Task: estimate the scalar-relativistic Hartree-Fock result for an isolated neutral N–Re atom pair (lowest state found, E(AB) − E(A) − E(B)) (remark: not checked against measurements).
Answer: interatomic potential at 0.2 Å 8252.6 eV, interatomic potential at 0.25 Å 5050.4 eV, interatomic potential at 0.3 Å 3291.3 eV, interatomic potential at 0.35 Å 2208.3 eV, interatomic potential at 0.4 Å 1522.1 eV and interatomic potential at 0.45 Å 1080.5 eV

Q: What does scalar-relativistic PBE0 give for an isolated neutral Ru–Os atom pair (lowest state found, E(AB) − E(A) − E(B)) (remark: not checked against measurements; lacks spin-orbit coupling, which matters here)?
A: The interatomic potential at 1.1 Å is 138.7 eV, the interatomic potential at 1.2 Å is 81.86 eV, the interatomic potential at 1.3 Å is 47.06 eV, the interatomic potential at 1.4 Å is 25.90 eV, the interatomic potential at 1.5 Å is 13.21 eV and the interatomic potential at 1.6 Å is 5.692 eV.

Task: estimate the scalar-relativistic CCSD(T) result for an isolated neutral Ar–Rb atom pair (lowest state found, E(AB) − E(A) − E(B)) (remark: not checked against measurements).
Answer: interatomic potential at 0.9 Å 208.3 eV, interatomic potential at 1 Å 141.7 eV, interatomic potential at 1.1 Å 97.98 eV, interatomic potential at 1.2 Å 69.86 eV, interatomic potential at 1.3 Å 50.88 eV and interatomic potential at 1.4 Å 37.83 eV

Q: What does scalar-relativistic PBE0 give for an isolated neutral Ne–Lu atom pair (lowest state found, E(AB) − E(A) − E(B)) (remark: not checked against measurements)?
A: The interatomic potential at 0.6 Å is 563.1 eV, the interatomic potential at 0.7 Å is 317.6 eV, the interatomic potential at 0.8 Å is 187.5 eV, the interatomic potential at 0.9 Å is 116.7 eV, the interatomic potential at 1 Å is 75.11 eV and the interatomic potential at 1.1 Å is 49.24 eV.

Q: What does scalar-relativistic r2SCAN give for an isolated neutral Li–Cl atom pair (lowest state found, E(AB) − E(A) − E(B)) (remark: not checked against measurements)?
A: The interatomic potential at 1.2 Å is 6.479 eV, the interatomic potential at 1.3 Å is 2.485 eV, the interatomic potential at 1.4 Å is -0.270 eV and the interatomic potential at 1.5 Å is -2.121 eV.

Q: What does scalar-relativistic r2SCAN give for an isolated neutral Na–Cd atom pair (lowest state found, E(AB) − E(A) − E(B)) (remark: not checked against measurements)?
A: The interatomic potential at 3 Å is -0.151 eV.

Q: What does scalar-relativistic Hartree-Fock give for an isolated neutral Be–Sr atom pair (lowest state found, E(AB) − E(A) − E(B)) (remark: not checked against measurements)?
A: The interatomic potential at 0.8 Å is 97.72 eV, the interatomic potential at 0.9 Å is 66.14 eV, the interatomic potential at 1 Å is 44.95 eV, the interatomic potential at 1.1 Å is 30.81 eV, the interatomic potential at 1.2 Å is 21.48 eV and the interatomic potential at 1.3 Å is 15.32 eV.

Task: estimate the scalar-relativistic LDA result for an isolated neutral Cd–Hf atom pair (lowest state found, E(AB) − E(A) − E(B)) (remark: not checked against measurements).
Answer: interatomic potential at 0.9 Å 401.8 eV and interatomic potential at 1 Å 248.4 eV

Q: What does scalar-relativistic LDA give for an isolated neutral Ne–Au atom pair (lowest state found, E(AB) − E(A) − E(B)) (remark: not checked against measurements)?
A: The interatomic potential at 1.2 Å is 36.09 eV, the interatomic potential at 1.3 Å is 22.53 eV, the interatomic potential at 1.4 Å is 14.07 eV, the interatomic potential at 1.5 Å is 8.809 eV, the interatomic potential at 1.6 Å is 5.544 eV and the interatomic potential at 1.8 Å is 2.239 eV.

Q: What does scalar-relativistic PBE0 give for an isolated neutral N–Ru atom pair (lowest state found, E(AB) − E(A) − E(B)) (remark: not checked against measurements)?
A: The interatomic potential at 0.45 Å is 846.1 eV, the interatomic potential at 0.5 Å is 628.1 eV, the interatomic potential at 0.6 Å is 351.2 eV, the interatomic potential at 0.7 Å is 191.1 eV, the interatomic potential at 0.8 Å is 102.2 eV and the interatomic potential at 0.9 Å is 53.71 eV.

Task: estimate the scalar-relativistic Hartree-Fock result for an isolated neutral Si–Rb atom pair (lowest state found, E(AB) − E(A) − E(B)) (remark: not checked against measurements).
Answer: interatomic potential at 1.8 Å 7.576 eV, interatomic potential at 2 Å 4.399 eV, interatomic potential at 2.2 Å 2.473 eV, interatomic potential at 2.4 Å 0.828 eV and interatomic potential at 2.6 Å -0.182 eV

Task: estimate the scalar-relativistic r2SCAN result for an isolated neutral B–Fe atom pair (lowest state found, E(AB) − E(A) − E(B)) (remark: not checked against measurements).
Answer: interatomic potential at 0.8 Å 48.16 eV, interatomic potential at 0.9 Å 26.34 eV, interatomic potential at 1 Å 13.97 eV, interatomic potential at 1.1 Å 6.850 eV, interatomic potential at 1.2 Å 2.645 eV and interatomic potential at 1.3 Å 0.169 eV

Q: What does scalar-relativistic ωB97M-V give for an isolated neutral Be–Ba atom pair (lowest state found, E(AB) − E(A) − E(B)) (remark: not checked against measurements)?
A: The interatomic potential at 2.6 Å is 0.818 eV.

Q: What does scalar-relativistic LDA give for an isolated neutral Ca–Co atom pair (lowest state found, E(AB) − E(A) − E(B)) (remark: not checked against measurements)?
A: The interatomic potential at 1.1 Å is 31.31 eV, the interatomic potential at 1.2 Å is 16.85 eV, the interatomic potential at 1.3 Å is 8.015 eV, the interatomic potential at 1.4 Å is 2.858 eV, the interatomic potential at 1.5 Å is 0.036 eV and the interatomic potential at 1.6 Å is -1.361 eV.

Q: What does scalar-relativistic CCSD(T) give for an isolated neutral Nb–Au atom pair (lowest state found, E(AB) − E(A) − E(B)) (remark: not checked against measurements)?
A: The interatomic potential at 2.2 Å is -1.831 eV.

Q: What does scalar-relativistic LDA give for an isolated neutral Zn–Pb atom pair (lowest state found, E(AB) − E(A) − E(B)) (remark: not checked against measurements)?
A: The interatomic potential at 0.8 Å is 525.9 eV, the interatomic potential at 0.9 Å is 326.1 eV and the interatomic potential at 1 Å is 205.4 eV.

Task: estimate the scalar-relativistic CCSD(T) result for an isolated neutral N–Kr atom pair (lowest state found, E(AB) − E(A) − E(B)) (remark: not checked against measurements; less sure, as one determinant describes the pair poorly).
Answer: interatomic potential at 0.5 Å 551.9 eV

Task: estimate the scalar-relativistic MP2 result for an isolated neutral Cs–Os atom pair (lowest state found, E(AB) − E(A) − E(B)) (remark: not checked against measurements; lacks spin-orbit coupling, which matters here).
Answer: interatomic potential at 2 Å 2.077 eV, interatomic potential at 2.2 Å 0.418 eV, interatomic potential at 2.4 Å -0.495 eV and interatomic potential at 2.6 Å -0.971 eV

Task: estimate the scalar-relativistic ωB97M-V result for an isolated neutral Si–W atom pair (lowest state found, E(AB) − E(A) − E(B)) (remark: not checked against measurements; lacks spin-orbit coupling, which matters here).
Answer: interatomic potential at 0.9 Å 185.4 eV, interatomic potential at 1 Å 117.5 eV, interatomic potential at 1.1 Å 74.48 eV, interatomic potential at 1.2 Å 47.53 eV, interatomic potential at 1.3 Å 29.90 eV and interatomic potential at 1.4 Å 18.45 eV

Task: estimate the scalar-relativistic ωB97M-V result for an isolated neutral Ar–Xe atom pair (lowest state found, E(AB) − E(A) − E(B)) (remark: the same calculation in r2SCAN missed its lab check on noble gases' repulsion below 80 eV).
Answer: interatomic potential at 3.25 Å 0.120 eV, interatomic potential at 3.5 Å 0.029 eV and interatomic potential at 3.75 Å -0.003 eV

Task: estimate the scalar-relativistic LDA result for an isolated neutral Mo–Rh atom pair (lowest state found, E(AB) − E(A) − E(B)) (remark: not checked against measurements).
Answer: interatomic potential at 1.3 Å 35.11 eV, interatomic potential at 1.4 Å 18.24 eV, interatomic potential at 1.5 Å 8.000 eV, interatomic potential at 1.6 Å 1.929 eV, interatomic potential at 1.8 Å -3.441 eV and interatomic potential at 2 Å -4.739 eV

Task: estimate the scalar-relativistic MP2 result for an isolated neutral S–Ar atom pair (lowest state found, E(AB) − E(A) − E(B)) (remark: not checked against measurements).
Answer: interatomic potential at 2.2 Å 1.428 eV, interatomic potential at 2.4 Å 0.826 eV, interatomic potential at 2.6 Å 0.401 eV, interatomic potential at 2.8 Å 0.180 eV, interatomic potential at 3 Å 0.069 eV and interatomic potential at 3.25 Å 0.008 eV

Task: estimate the scalar-relativistic CCSD(T) result for an isolated neutral P–Cu atom pair (lowest state found, E(AB) − E(A) − E(B)) (remark: not checked against measurements).
Answer: interatomic potential at 1.1 Å 35.25 eV, interatomic potential at 1.2 Å 21.98 eV, interatomic potential at 1.3 Å 13.39 eV, interatomic potential at 1.4 Å 7.682 eV, interatomic potential at 1.5 Å 3.883 eV and interatomic potential at 1.6 Å 1.405 eV

Task: estimate the scalar-relativistic LDA result for an isolated neutral Ag–I atom pair (lowest state found, E(AB) − E(A) − E(B)) (remark: not checked against measurements).
Answer: interatomic potential at 1.4 Å 43.75 eV, interatomic potential at 1.5 Å 27.19 eV, interatomic potential at 1.6 Å 16.39 eV, interatomic potential at 1.8 Å 4.582 eV, interatomic potential at 2 Å -0.513 eV and interatomic potential at 2.2 Å -2.557 eV

Q: What does scalar-relativistic PBE0 give for a pair of neutral Hf atoms in vacuum (lowest state found, E(AB) − E(A) − E(B)) (remark: not checked against measurements; lacks spin-orbit coupling, which matters here)?
A: The interatomic potential at 1.1 Å is 154.9 eV, the interatomic potential at 1.2 Å is 95.96 eV, the interatomic potential at 1.3 Å is 60.17 eV, the interatomic potential at 1.4 Å is 37.16 eV, the interatomic potential at 1.5 Å is 22.39 eV and the interatomic potential at 1.6 Å is 13.07 eV.

Q: What does scalar-relativistic PBE0 give for an isolated neutral Be–Ar atom pair (lowest state found, E(AB) − E(A) − E(B)) (remark: not checked against measurements)?
A: The interatomic potential at 1.3 Å is 8.577 eV, the interatomic potential at 1.4 Å is 5.935 eV, the interatomic potential at 1.5 Å is 4.245 eV, the interatomic potential at 1.6 Å is 3.148 eV, the interatomic potential at 1.8 Å is 1.901 eV and the interatomic potential at 2 Å is 1.234 eV.

Task: estimate the scalar-relativistic ωB97M-V result for an isolated neutral Zn–Tc atom pair (lowest state found, E(AB) − E(A) − E(B)) (remark: not checked against measurements).
Answer: interatomic potential at 2.2 Å 0.544 eV and interatomic potential at 2.4 Å 0.019 eV

Q: What does scalar-relativistic PBE0 give for an isolated neutral Mg–Y atom pair (lowest state found, E(AB) − E(A) − E(B)) (remark: not checked against measurements)?
A: The interatomic potential at 0.5 Å is 973.3 eV, the interatomic potential at 0.6 Å is 550.1 eV, the interatomic potential at 0.7 Å is 325.9 eV, the interatomic potential at 0.8 Å is 207.1 eV, the interatomic potential at 0.9 Å is 139.8 eV and the interatomic potential at 1 Å is 97.77 eV.

Q: What does scalar-relativistic Hartree-Fock give for an isolated neutral Be–Mg atom pair (lowest state found, E(AB) − E(A) − E(B)) (remark: not checked against measurements)?
A: The interatomic potential at 0.05 Å is 9947.4 eV, the interatomic potential at 0.07 Å is 6380.9 eV, the interatomic potential at 0.1 Å is 3829.3 eV, the interatomic potential at 0.125 Å is 2699.6 eV, the interatomic potential at 0.15 Å is 1988.2 eV and the interatomic potential at 0.2 Å is 1187.2 eV.

Q: What does scalar-relativistic Hartree-Fock give for an isolated neutral Li–V atom pair (lowest state found, E(AB) − E(A) − E(B)) (remark: not checked against measurements)?
A: The interatomic potential at 0.3 Å is 698.9 eV, the interatomic potential at 0.35 Å is 479.5 eV, the interatomic potential at 0.4 Å is 340.0 eV, the interatomic potential at 0.45 Å is 248.9 eV, the interatomic potential at 0.5 Å is 187.8 eV and the interatomic potential at 0.6 Å is 114.8 eV.

Task: estimate the scalar-relativistic ωB97M-V result for an isolated neutral Al–Ar atom pair (lowest state found, E(AB) − E(A) − E(B)) (remark: not checked against measurements).
Answer: interatomic potential at 2.6 Å 0.312 eV, interatomic potential at 2.8 Å 0.150 eV, interatomic potential at 3 Å 0.060 eV and interatomic potential at 3.25 Å 0.006 eV

Task: estimate the scalar-relativistic Hartree-Fock result for an isolated neutral S–Ni atom pair (lowest state found, E(AB) − E(A) − E(B)) (remark: not checked against measurements).
Answer: interatomic potential at 0.2 Å 8536.5 eV, interatomic potential at 0.25 Å 5344.5 eV, interatomic potential at 0.3 Å 3493.1 eV, interatomic potential at 0.35 Å 2352.4 eV, interatomic potential at 0.4 Å 1627.1 eV and interatomic potential at 0.45 Å 1164.5 eV